Simulation summary

Formula & Symmetry & Case & Method & Remark & Result \\
\hline
the Y adatom on Si-terminated CrB-type YSi(110) & - & ideal cut, lowest-energy termination & PBEsol & not checked against measurements; uses lower magnetic states in which it wasn't relaxed; this ideal face wouldn't be stable in equilibrium & effective formation energy (stoichiometric bulk reference, 300 °C) 0.14 eV \\
AlPt & P213 & Al_Pt-V_Pt pair & r2SCAN & this method missed its lab check on diffusion in compounds & E_f,eff (300 °C, stoichiometric composition) 3.88 eV \\
CoSi2 & Fm-3m & V_Si center & PBEsol & the same calculation in r2SCAN missed its lab check on diffusion in compounds & E_f,eff (300 °C, stoichiometric composition) 2.51 eV \\
PdSi & Pnma & V_PdV_Si & PBEsol & the same calculation in r2SCAN missed its lab check on diffusion in compounds & E_f,eff (300 °C, stoichiometric composition) 1.79 eV \\
NiSi2 & Fm-3m & Ni_i center & PBEsol & not checked against measurements; which defect holds an off-stoichiometry is unsure & E_f,eff (300 °C, stoichiometric composition) 2.20 eV \\
NiSi & Pnma & Ni_Si-V_Si pair & PBEsol & the same calculation in r2SCAN missed its lab check on diffusion in compounds; its lowest form is Ni vacancy plus 2 × Ni on Si's site & E_f,eff (300 °C, stoichiometric composition) 3.30 eV \\
Al adatom on Au-terminated fluorite AuAl2(100) & - & bulk-truncated surface, most stable termination & RPBE & not checked against measurements; its lowest form is 2 × Al vacancy plus 3 × Al adatom; this ideal face wouldn't be stable in equilibrium & effective formation energy (stoichiometric bulk reference, 300 °C) -0.77 eV \\
Al adatom on Li-terminated L12 Al3Li(100) & - & as-cleaved surface cell kept, top atoms shifted to the lowest minimum found & RPBE & not checked against measurements; its lowest form is Al on Li's site plus Li adatom; this form of the face wouldn't be stable in equilibrium & effective formation energy (stoichiometric bulk reference, 300 °C) 0.22 eV \\
adsorbed Al atom on the Lu termination of C15 Al2Lu(100) & - & bulk-truncated surface, most stable termination & PBEsol & not checked against measurements; this ideal face wouldn't be stable in equilibrium & effective formation energy (stoichiometric bulk reference, 300 °C) 0.19 eV \\
Pd adatom on Pd2Si(10-10) (Fe2P prototype, Pd/Si termination) & - & bulk-truncated surface, most stable termination & PBEsol & not checked against measurements; the crystal distorts easily, so it may depend on the cell & effective formation energy (stoichiometric bulk reference, 300 °C) 0.30 eV \\
RhSi & P213 & Rh_Si-V_Si pair & r2SCAN & this method missed its lab check on diffusion in compounds & E_f,eff (300 °C, stoichiometric composition) 2.95 eV \\
Al3Lu & Pm-3m & Al on Lu's site paired with one Lu vacancy & PBEsol & the same calculation in r2SCAN missed its lab check on diffusion in compounds & E_f,eff (300 °C, stoichiometric composition) 2.90 eV \\
the Zr adatom on Al-terminated D023 Al3Zr(101) & - & ideal cut, lowest-energy termination & RPBE & not checked against measurements; its lowest form is Zr on Al's site plus Al adatom; may include the magnetism of the slab's underside; uses lower magnetic states in which it wasn't relaxed & effective formation energy (stoichiometric bulk reference, 300 °C) 1.51 eV \\
single Si vacancy at the Si-terminated (021) surface of C49 ZrSi2 & - & unreconstructed surface & RPBE & not checked against measurements; another, rearranged cut of this plane is lower; this ideal face wouldn't be stable in equilibrium & effective formation energy (stoichiometric bulk reference, 300 °C) 0.39 eV \\
Ni adatom on the mixed Al/Ni-terminated NiAl(211) surface (CsCl structure) & - & unreconstructed surface & RPBE & not checked against measurements; its lowest form is Ni on Al's site plus Al adatom & effective formation energy (stoichiometric bulk reference, 300 °C) 0.58 eV \\
adatom of hafnium on the D022-ordered Al3Hf(101) surface terminated by aluminum & - & bulk-truncated surface, most stable termination & RPBE & not checked against measurements; its lowest form is Hf on Al's site plus Al adatom & effective formation energy (stoichiometric bulk reference, 300 °C) 1.34 eV \\
the Mo adatom on Al/Mo-terminated A15 Mo3Al(100) & - & ideal cut, lowest-energy termination & PBEsol & not checked against measurements; this ideal face wouldn't be stable in equilibrium & effective formation energy (stoichiometric bulk reference, 300 °C) 0.74 eV \\
Al8Mo3 & C2/m & Mo on Al's site paired with one Al vacancy, cell with β = 101° & RPBE & the same calculation in r2SCAN missed its lab check on diffusion in compounds & E_f,eff (300 °C, stoichiometric composition) 2.34 eV \\
the Si adatom on Si-terminated ThSi2-type LaSi2(001) & - & ideal cut, lowest-energy termination & RPBE & not checked against measurements; this ideal face wouldn't be stable in equilibrium & effective formation energy (stoichiometric bulk reference, 300 °C) -0.38 eV \\
Si adatom on the mixed Ca/Si-terminated CaSi(001) surface (CrB structure) & - & unreconstructed surface & r2SCAN & not checked against measurements; uses lower magnetic states in which it wasn't relaxed; this ideal face wouldn't be stable in equilibrium & effective formation energy (stoichiometric bulk reference, 300 °C) 0.22 eV \\
Al3Y & P63/mmc & V_AlV_Y & r2SCAN & this method missed its lab check on diffusion in compounds & E_f,eff (300 °C, stoichiometric composition) 3.28 eV \\
ScSi & Cmcm & Sc_i center & r2SCAN & not checked against measurements; uses lower magnetic states in which it wasn't relaxed & E_f,eff (300 °C, stoichiometric composition) 5.76 eV \\
AuAl & P21/m & Au vacancy, cell with β = 92° & PBEsol & the same calculation in r2SCAN missed its lab check on diffusion in compounds & E_f,eff (300 °C, stoichiometric composition) 0.91 eV \\
Al vacancy on the Al/Rh-terminated (110) surface of CsCl-type RhAl & - & unreconstructed surface & PBEsol & not checked against measurements & effective formation energy (stoichiometric bulk reference, 300 °C) 1.96 eV \\
TiSi & Pnma & Si on Ti's site paired with one Ti vacancy & r2SCAN & this method missed its lab check on diffusion in compounds; its lowest form is 2 × Ti vacancy plus Si interstitial; uses lower magnetic states in which it wasn't relaxed & E_f,eff (300 °C, stoichiometric composition) 5.70 eV \\
the Cu adatom on Al-terminated D513 Cu2Al3(0001) & - & ideal cut & PBEsol & not checked against measurements; another, rearranged cut of this plane is lower; this ideal face wouldn't be stable in equilibrium & effective formation energy (stoichiometric bulk reference, 300 °C) 0.16 eV \\
the Si adatom on Si-terminated C40 NbSi2(10-11) & - & ideal cut & RPBE & not checked against measurements; its lowest form is Si vacancy plus 2 × Si adatom; may depend on the cell's size; may not be converged with the cell's size; uses lower magnetic states in which it wasn't relaxed; another, rearranged cut of this plane is lower; this ideal face wouldn't be stable in equilibrium & effective formation energy (stoichiometric bulk reference, 300 °C) -0.55 eV \\
Ca_ad on Ca-terminated C15-Al2Ca(111) & - & as-cleaved surface cell kept, top atoms shifted to the lowest minimum found & r2SCAN & not checked against measurements; uses lower magnetic states in which it wasn't relaxed; this form of the face wouldn't be stable in equilibrium & effective formation energy (stoichiometric bulk reference, 300 °C) 1.32 eV \\
Cu adatom on Al-terminated θ-CuAl2(001) & - & bulk-truncated surface, most stable termination & PBEsol & not checked against measurements & effective formation energy (stoichiometric bulk reference, 300 °C) 0.74 eV \\
Al3Ru2 & I4/mmm & V_Al center & PBEsol & the same calculation in r2SCAN missed its lab check on diffusion in compounds; uses lower magnetic states in which it wasn't relaxed & E_f,eff (300 °C, stoichiometric composition) 2.23 eV \\
surface V_Hf on HfAl(111) (CrB prototype, Al/Hf termination) & - & bulk-truncated surface, most stable termination & PBEsol & not checked against measurements; its lowest form is Al vacancy plus Al on Hf's site & effective formation energy (stoichiometric bulk reference, 300 °C) 0.77 eV \\
Si3W5 & I4/mcm & W_i center & r2SCAN & not checked against measurements; its lowest form is W on Si's site plus Si interstitial & E_f,eff (300 °C, stoichiometric composition) 5.26 eV; complex binding energy (W on Si's site and Si interstitial, energy released on pairing) 0.67 eV \\